Formula  Space group  Theory  Result
monoclinic NaCaB5O9  P2_1/c  DFT (r2SCAN)  electron density-of-states effective mass 0.67 m₀; Nc at 300 K 1.4e+19 cm⁻³; energy separation to the next conduction band 0.46 eV; hole effective mass mp* 9.6 m₀; hole DOS effective mass 9.5 m₀; valence-band effective DOS at 300 K 7.4e+20 cm⁻³
BaBi2O6  P-31m  DFT (r2SCAN)  electron density-of-states effective mass 0.49 m₀; Nc at 300 K 8.5e+18 cm⁻³; energy separation to the next conduction band 2.01 eV; hole effective mass mp* 4.3 m₀; hole DOS effective mass 16 m₀; valence-band effective DOS at 300 K 1.6e+21 cm⁻³
rhombohedral Pb2AcUS6  R3  r2SCAN+rVV10  electron density-of-states effective mass 9.6 m₀; Nc at 300 K 7.5e+20 cm⁻³; separation between the lowest conduction band and the next one of the same spin 0.02 eV; hole DOS effective mass 15 m₀; valence-band effective DOS at 300 K 1.4e+21 cm⁻³; ΔE to next VB (same spin) 0.11 eV
triclinic C28H32O4S2  P-1  r2SCAN+rVV10  electron density-of-states effective mass 5.0 m₀; Nc at 300 K 2.8e+20 cm⁻³; energy separation to the next conduction band 0.76 eV; hole effective mass mp* 1.4 m₀; hole DOS effective mass 2.9 m₀; valence-band effective DOS at 300 K 1.2e+20 cm⁻³
monoclinic Rb3CePu2O9  Cm  DFT (r2SCAN)  electron density-of-states effective mass 7.7 m₀; Nc at 300 K 5.4e+20 cm⁻³; separation between the lowest conduction band and the next one of the same spin 0.16 eV; spin splitting between the conduction band edges 0.55 eV; hole effective mass mp* 5.8 m₀; hole DOS effective mass 7.8 m₀
cubic U3Pd3Sb4  I-43d  DFT (r2SCAN)  electron density-of-states effective mass 11 m₀; Nc at 300 K 9.3e+20 cm⁻³; separation between the lowest conduction band and the next one of the same spin 0.00 eV; hole effective mass mp* 3.0 m₀; hole DOS effective mass 4.0 m₀; valence-band effective DOS at 300 K 2e+20 cm⁻³
monoclinic C8H16N2O4  P2_1  r2SCAN+rVV10  electron density-of-states effective mass 3.7 m₀; Nc at 300 K 1.8e+20 cm⁻³; energy separation to the next conduction band 0.05 eV; hole effective mass mp* 8.5 m₀; hole DOS effective mass 14 m₀; valence-band effective DOS at 300 K 1.3e+21 cm⁻³
rhombohedral NH4Zr2(PO4)3  R3c  DFT (r2SCAN)  electron density-of-states effective mass 6.2 m₀; Nc at 300 K 3.8e+20 cm⁻³; energy separation to the next conduction band 0.00 eV; hole effective mass mp* 3.0 m₀; hole DOS effective mass 2.9 m₀; valence-band effective DOS at 300 K 1.3e+20 cm⁻³
monoclinic MnGe2F6  P2_1/c  r2SCAN+U  electron density-of-states effective mass 2.1 m₀; Nc at 300 K 7.5e+19 cm⁻³; separation between the lowest conduction band and the next one of the same spin 0.08 eV; hole effective mass mp* 5.5 m₀; hole DOS effective mass 5.9 m₀; valence-band effective DOS at 300 K 3.6e+20 cm⁻³
cubic Rb2LiLuCl6  Fm-3m  r2SCAN+rVV10  electron density-of-states effective mass 3.2 m₀; Nc at 300 K 1.5e+20 cm⁻³; energy separation to the next conduction band 0.00 eV; hole effective mass mp* 2.0 m₀; hole DOS effective mass 7.7 m₀; valence-band effective DOS at 300 K 5.4e+20 cm⁻³
PaNI  R-3m  r2SCAN+rVV10  electron density-of-states effective mass 9.9 m₀; Nc at 300 K 7.8e+20 cm⁻³; separation between the lowest conduction band and the next one of the same spin 0.08 eV; hole effective mass mp* 10 m₀; hole DOS effective mass 20 m₀; valence-band effective DOS at 300 K 2.2e+21 cm⁻³
Rb2GaVF6  R-3m  r2SCAN+U  electron density-of-states effective mass 16 m₀; Nc at 300 K 1.7e+21 cm⁻³; separation between the lowest conduction band and the next one of the same spin 1.75 eV; spin splitting between the conduction band edges 1.20 eV; hole effective mass mp* 47 m₀; hole DOS effective mass 21 m₀
monoclinic LiTlPaTe3  P2_1/m  r2SCAN+rVV10  electron density-of-states effective mass 5.1 m₀; Nc at 300 K 2.9e+20 cm⁻³; separation between the lowest conduction band and the next one of the same spin 0.03 eV; hole DOS effective mass 20 m₀; valence-band effective DOS at 300 K 2.2e+21 cm⁻³; ΔE to next VB (same spin) 0.04 eV
TeOF2  P21  DFT (r2SCAN)  electron density-of-states effective mass 2.5 m₀; Nc at 300 K 1e+20 cm⁻³; energy separation to the next conduction band 0.14 eV; hole effective mass mp* 3.3 m₀; hole DOS effective mass 4.0 m₀; valence-band effective DOS at 300 K 2e+20 cm⁻³
K3LaEr2Se6  C2/m  r2SCAN+rVV10  electron density-of-states effective mass 1.4 m₀; Nc at 300 K 4.1e+19 cm⁻³; energy separation to the next conduction band 0.26 eV; hole effective mass mp* 0.81 m₀; hole DOS effective mass 1.5 m₀; valence-band effective DOS at 300 K 4.4e+19 cm⁻³
trigonal PbPdNpO6  P-31c  DFT (r2SCAN)  electron density-of-states effective mass 5.8 m₀; Nc at 300 K 3.5e+20 cm⁻³; separation between the lowest conduction band and the next one of the same spin 0.00 eV; hole effective mass mp* 7.1 m₀; hole DOS effective mass 6.7 m₀; valence-band effective DOS at 300 K 4.4e+20 cm⁻³
rhombohedral InSn4As5  R3m  r2SCAN+rVV10  electron density-of-states effective mass 0.12 m₀; Nc at 300 K 1e+18 cm⁻³; energy separation to the next conduction band 0.33 eV; hole effective mass mp* 0.39 m₀; hole DOS effective mass 1.7 m₀; valence-band effective DOS at 300 K 5.7e+19 cm⁻³
tetragonal TlAlPo2  I4/mcm  r2SCAN+rVV10  electron density-of-states effective mass 0.33 m₀; Nc at 300 K 4.8e+18 cm⁻³; energy separation to the next conduction band 1.52 eV; hole effective mass mp* 0.48 m₀; hole DOS effective mass 0.93 m₀; valence-band effective DOS at 300 K 2.3e+19 cm⁻³
orthorhombic YAg5Te4  Immm  r2SCAN+rVV10  electron density-of-states effective mass 0.087 m₀; Nc at 300 K 6.5e+17 cm⁻³; energy separation to the next conduction band 0.56 eV; hole effective mass mp* 0.18 m₀; hole DOS effective mass 0.39 m₀; valence-band effective DOS at 300 K 6e+18 cm⁻³
CsZnF4  C2/c  DFT (r2SCAN)  electron density-of-states effective mass 11 m₀; Nc at 300 K 9e+20 cm⁻³; separation between the lowest conduction band and the next one of the same spin 0.00 eV; hole effective mass mp* 2.9 m₀; hole DOS effective mass 9.0 m₀; valence-band effective DOS at 300 K 6.8e+20 cm⁻³
monoclinic RbCoTiSe3  P2_1/m  DFT (r2SCAN)  electron density-of-states effective mass 2.0 m₀; Nc at 300 K 6.9e+19 cm⁻³; separation between the lowest conduction band and the next one of the same spin 0.06 eV; hole effective mass mp* 2.4 m₀; hole DOS effective mass 5.6 m₀; valence-band effective DOS at 300 K 3.3e+20 cm⁻³
monoclinic PdC10N2H10Cl4  C2/m  r2SCAN+rVV10  electron density-of-states effective mass 5.2 m₀; Nc at 300 K 3e+20 cm⁻³; energy separation to the next conduction band 0.68 eV; hole effective mass mp* 18 m₀; hole DOS effective mass 22 m₀; valence-band effective DOS at 300 K 2.6e+21 cm⁻³
orthorhombic Cs2RbScBr6  Pmmn  r2SCAN+rVV10  electron density-of-states effective mass 10 m₀; Nc at 300 K 8e+20 cm⁻³; energy separation to the next conduction band 0.00 eV; hole effective mass mp* 2.8 m₀; hole DOS effective mass 6.5 m₀; valence-band effective DOS at 300 K 4.1e+20 cm⁻³
C7H14BrNO  P-1  r2SCAN+rVV10  electron density-of-states effective mass 6.5 m₀; Nc at 300 K 4.2e+20 cm⁻³; energy separation to the next conduction band 0.07 eV; hole effective mass mp* 6.3 m₀; hole DOS effective mass 14 m₀; valence-band effective DOS at 300 K 1.3e+21 cm⁻³
EuWO4  I41/a  DFT (r2SCAN)  electron density-of-states effective mass 1.7 m₀; Nc at 300 K 5.5e+19 cm⁻³; separation between the lowest conduction band and the next one of the same spin 0.11 eV; spin splitting between the conduction band edges 0.33 eV; hole effective mass mp* 40 m₀; hole DOS effective mass 27 m₀
triclinic C12H10BiI3N2  P-1  r2SCAN+rVV10  electron density-of-states effective mass 6.5 m₀; Nc at 300 K 4.2e+20 cm⁻³; energy separation to the next conduction band 0.00 eV; hole effective mass mp* 5.2 m₀; hole DOS effective mass 6.8 m₀; valence-band effective DOS at 300 K 4.5e+20 cm⁻³
monoclinic NaBaSbS3  P2_1/c  r2SCAN+rVV10  electron density-of-states effective mass 1.8 m₀; Nc at 300 K 6e+19 cm⁻³; energy separation to the next conduction band 0.00 eV; hole effective mass mp* 1.3 m₀; hole DOS effective mass 1.4 m₀; valence-band effective DOS at 300 K 4e+19 cm⁻³
monoclinic Ag3RuCl2F6  C2/m  DFT (r2SCAN)  electron density-of-states effective mass 16 m₀; Nc at 300 K 1.6e+21 cm⁻³; separation between the lowest conduction band and the next one of the same spin 0.00 eV; hole effective mass mp* 2.1 m₀; hole DOS effective mass 3.0 m₀; valence-band effective DOS at 300 K 1.3e+20 cm⁻³
NiSe3O9  Cc  r2SCAN+U  electron density-of-states effective mass 4.1 m₀; Nc at 300 K 2.1e+20 cm⁻³; separation between the lowest conduction band and the next one of the same spin 0.11 eV; hole effective mass mp* 8.5 m₀; hole DOS effective mass 9.4 m₀; valence-band effective DOS at 300 K 7.3e+20 cm⁻³
Bi2CmO4Br  P4/mmm  DFT (r2SCAN)  electron density-of-states effective mass 0.29 m₀; Nc at 300 K 4e+18 cm⁻³; separation between the lowest conduction band and the next one of the same spin 2.00 eV; hole effective mass mp* 2.1 m₀; hole DOS effective mass 3.2 m₀; valence-band effective DOS at 300 K 1.4e+20 cm⁻³
tetragonal K5Nb(CN)8  I-4  DFT (r2SCAN)  electron density-of-states effective mass 4.4 m₀; Nc at 300 K 2.3e+20 cm⁻³; energy separation to the next conduction band 0.23 eV; hole effective mass mp* 6.1 m₀; hole DOS effective mass 9.7 m₀; valence-band effective DOS at 300 K 7.6e+20 cm⁻³
orthorhombic perovskite BiInO3  Pna2_1  DFT (r2SCAN)  electron density-of-states effective mass 2.1 m₀; Nc at 300 K 7.8e+19 cm⁻³; energy separation to the next conduction band 0.00 eV; hole effective mass mp* 3.1 m₀; hole DOS effective mass 7.8 m₀; valence-band effective DOS at 300 K 5.4e+20 cm⁻³